First-principles data

## Cs2Na3H5 in C2/m
HSE06 results
ΔE_f: -0.18 eV atom⁻¹

## TaNi6In in P-6m2
HSE06 results
remark: doubtful: it includes the strain energy of another functional's geometry
ΔE_f: -0.14 eV atom⁻¹

## MgCoNi2C in P4/mmm
PBEsol results
ΔE_f: -0.16 eV atom⁻¹

## RuCu2 in Immm
MS1 results
ΔE_f: 0.33 eV atom⁻¹